Simulation summary

crystal & system & theory & remark & result \\
\hline
isolated Be⁰–Zr⁰ atom pair & ΔE = E_pair − ΣE_atom, lowest electronic state identified & scalar-relativistic ωB97M-V & not checked against measurements & interaction energy (0.8 Å apart) 86.92 eV; interaction energy (0.9 Å apart) 54.67 eV; interaction energy (1 Å apart) 34.15 eV; interaction energy (1.1 Å apart) 21.36 eV; interaction energy (1.2 Å apart) 13.54 eV; interaction energy (1.3 Å apart) 8.847 eV \\
amorphous phase of In-Ga-Zn-O with 2:1:2 cation stoichiometry & O atom (bonded to 3 In and 1 Zn; 3.95 Å from the defect) at interstitial H (charge -1; as a hydroxyl; nearest metals Zn at 2.3 Å, In at 2.5 Å, Zn at 2.5 Å, In at 2.6 Å and Ga at 2.7 Å) & DFT (r2SCAN) & not checked against measurements; a learned potential made the glass; it may ionize in a larger cell; metals trap two of the electrons, and in HSE06 such forms are almost never as stable as charge +1; includes a lasting rearrangement of the glass; without the cell's charged background, about 0.2 eV higher per unit of positive charge; with the core hole its sign may differ & initial-state O 1s binding-energy shift (relative to its element's mean in the defect-free film) -0.22 eV; initial-state O 1s binding-energy shift (relative to the same atom without the defect) -0.17 eV \\